First-principles data

According to SevenNet-0 (machine-learned potential), Ag2In (space group Cmcm) (+1.5% biaxial strain in the (001) plane, other dimensions held) has a strain energy per atom of 3.813 meV atom⁻¹ and an avg. in-plane stress (+ = tension) of 1.959 GPa. According to PET-MAD-S 1.6 (machine-learned potential), alpha-titanium (space group #194) (-1% uniaxial strain parallel to [0001]) has a strain energy per atom of 0.835 meV atom⁻¹ and a uniaxial stress (tension positive) of -1.568 GPa. At the rVV10 level, AlSCl (space group P3m1) (+1% uniaxial strain along [1-100]) shows a strain energy per atom of 0.576 meV atom⁻¹ and a uniaxial stress (tension positive) of 0.785 GPa. At the LDA+U level, Zn2SiO4 (zinc orthosilicate) (space group #121) (+1% strain along the [001] axis, no transverse cell relaxation) shows a strain energy per atom of 0.302 meV atom⁻¹ and a uniaxial stress (tension positive) of 1.509 GPa. At the PBEsol level, Y2O2Te (yttrium oxytelluride) (space group #139) (ε_biax = -0.8% in the (110) plane) shows a strain energy per atom of 1.461 meV atom⁻¹ and an avg. in-plane stress (+ = tension) of -1.466 GPa. According to MACE-MPA-0 (machine-learned potential), Ir2CoNi (space group #12) (+1.5% strain along the [100] axis, no transverse cell relaxation) has a strain energy per atom of 4.071 meV atom⁻¹ and a uniaxial stress (tension positive) of 6.546 GPa. At the LDA level, Cr2Co (space group #227) (ε_biax = -1.5% in the (111) plane) shows a strain energy per atom of 6.680 meV atom⁻¹ and an avg. in-plane stress (+ = tension) of -6.438 GPa. At the MACE-MPA-0 (machine-learned potential) level, La2PdZnAs2O2 (space group #115) (+1.6% uniaxial strain parallel to [100]) shows a strain energy per atom of 1.430 meV atom⁻¹ and a uniaxial stress (tension positive) of 1.565 GPa. At the r²SCAN+SOC level, YPb2SbO6 (space group #12) (+1.5% shear, axes [001] and [010]) shows a strain energy per atom of 0.660 meV atom⁻¹ and a shear stress of 0.983 GPa. According to PET-OMat-S (machine-learned potential), CaGe2O5 (space group #2) ((100) plane strained biaxially by +2%, remaining dimensions unchanged) has a strain energy per atom of 8.811 meV atom⁻¹ and an avg. in-plane stress (+ = tension) of 5.718 GPa. According to r2SCAN, ScZn2SbO6 (space group #146) (+3.6% strain along the [0001] axis, no transverse cell relaxation) has a strain energy per atom of 11.48 meV atom⁻¹ and a uniaxial stress (tension positive) of 8.904 GPa. According to GAM, inverse perovskite Sr3NSb (ε_biax = -1% in the (001) plane) has a strain energy per atom of 2.364 meV atom⁻¹ and an avg. in-plane stress (+ = tension) of -0.971 GPa.